| Formula | Space group | System | experiment | Theory | Result |
|---|---|---|---|---|---|
| tetragonal Fe2As | - | +1.5% biaxial strain in the (001) plane | unstrained Fe2As (Cu2Sb type, P4/nmm): a = 3.634, c = 5.985 Å | PBE | a 3.725 Å; c-axis lattice parameter 5.717 Å; ρ 7.813 g/cc; mean nearest-neighbour distance 2.411 Å; shortest As–neighbor distance in the first coordination shell 2.398 Å; largest As–ligand distance in the first coordination shell 2.647 Å |
| Al5 Eu3 Gd2 | Pmmn | - | - | PBE+U | maximum site-projected spin moment 7.070 Bohr magnetons |
| HfZrS4 | - | sheet, +0.75% biaxial strain in its plane | - | PBEsol | EA 5.3 eV |
| As1 Ga1 In1 N1 | P3m1 | - | - | PET-MAD-S 1.6 (machine-learned potential) | mean atomic volume 19 Å^3/atom |